formula; space group; system; theory; calculated energy gap [eV]
Cr6 Ir1 N2 Ru1; P4/mmm; (001) in-plane biaxial strain of +3%; PBE; 0.00
PbZnTe2; P63mc; -; PBEsol; 0.54